Simulation summary

When tetragonal NbZrSi2As2 (P4mm, tetragonal) is calculated with r²SCAN+SOC, the DOS near E_F (about ±0.2 eV) is 0.259 states/eV per atom.